| formula | system | functional | remark | minimum C–host separation [Å] | coordination number of C |
|---|---|---|---|---|---|
| an extra C atom in amorphous Ru70Ta30 | mean over cells, at the highest saddle of the easiest endless path | DFT (r2SCAN) | a learned potential made the glass | 1.96 | 5.3 |